{"formula": "tetragonal ordered MgGe₀.₅Si₀.₅N₂", "sg": "I4̄, no. 82", "case": "at 10 GPa", "xc": "PBE0@PBE", "calculated direct band gap [eV]": 5.513}
{"formula": "monoclinic SnCdO₂", "sg": "Cm, no. 8", "xc": "r2SCAN+rVV10", "calculated direct band gap [eV]": 1.202}
{"formula": "orthorhombic Al₆PAs₃Sb₂", "sg": "Pmm2, no. 25", "case": "+2.4% uniaxial strain along [010]", "xc": "HSE06@PBE", "calculated direct band gap [eV]": 1.300}
{"formula": "CdHg5Te6", "sg": "C2", "case": "+1% biaxial strain in the (001) plane", "xc": "GLLB-SC", "calculated direct band gap [eV]": 1.227}
{"formula": "orthorhombic LiAgCl₂", "sg": "Pmn2₁, no. 31", "xc": "PW91", "calculated direct band gap [eV]": 2.382}
{"formula": "W2Mo2S7Se", "sg": "Cm", "case": "-1.2% biaxial strain in the (100) plane", "xc": "PBE+D3(BJ)", "calculated direct band gap [eV]": 1.404}
{"formula": "orthorhombic Ba₂Ta₂O₇", "sg": "Imma, no. 74", "case": "+2.25% biaxial strain in the (010) plane", "xc": "HSE06@PBE", "calculated direct band gap [eV]": 5.068}
{"formula": "orthorhombic ordered CdS₀.₂₅Se₀.₅Te₀.₂₅", "sg": "Pmm2, no. 25", "case": "-1% uniaxial strain along [010]", "xc": "PBEsol", "calculated direct band gap [eV]": 0.363}